Computed values

MACE-MPA-0+D3(BJ) (machine-learned potential) predicts that CdGa4O8Zn (F-43m) (-1.2% [110] uniaxial strain) has an energy difference ΔE with respect to the unstrained lattice of 0.856 meV per atom and a uniaxial normal stress (compression negative) of -2.056 GPa.
PET-OMat-S (machine-learned potential) predicts that Al2Ga2Ni7 (P-6m2) (-3% biaxial strain parallel to (0001), zero out-of-plane strain) has an energy difference ΔE with respect to the unstrained lattice of 30.43 meV per atom and an average in-plane stress (σxx + σyy)/2 (tensile > 0) of -14.17 GPa.
MACE-MPA-0 (machine-learned potential) gives Li6CdIn5 (P3m1) (-1.6% biaxial strain in the (0001) plane) an energy difference ΔE with respect to the unstrained lattice of 2.895 meV per atom and an average in-plane stress (σxx + σyy)/2 (tensile > 0) of -1.517 GPa.
SevenNet-0 (machine-learned potential) predicts that Hf2N4NbZr (P2/m) (+2.4% biaxial strain parallel to (001), zero out-of-plane strain) has an energy difference ΔE with respect to the unstrained lattice of 24.35 meV per atom and an average in-plane stress (σxx + σyy)/2 (tensile > 0) of 13.29 GPa.
PET-MAD-S 1.6 (machine-learned potential) gives As2Cd2Sr (P-3m1) (biaxially strained by +1.2% in the (0001) plane) an energy difference ΔE with respect to the unstrained lattice of 2.406 meV per atom and an average in-plane stress (σxx + σyy)/2 (tensile > 0) of 1.218 GPa.
SevenNet-0 (machine-learned potential) predicts that TiTaMo2 (Imm2) (+3% biaxial strain in the (100) plane) has an energy difference ΔE with respect to the unstrained lattice of 16.00 meV per atom and an average in-plane stress (σxx + σyy)/2 (tensile > 0) of 5.140 GPa.
r2SCAN predicts that BaGaGeH (P3m1) (+4.5% biaxial strain in the (11-20) plane, other dimensions held) has an energy difference ΔE with respect to the unstrained lattice of 27.38 meV per atom and an average in-plane stress (σxx + σyy)/2 (tensile > 0) of 4.246 GPa.
PBEsol predicts that Ge3Si3N8 (P-6) (-0.5% uniaxial strain along [0001]) has an energy difference ΔE with respect to the unstrained lattice of 0.370 meV per atom and a uniaxial normal stress (compression negative) of -2.166 GPa.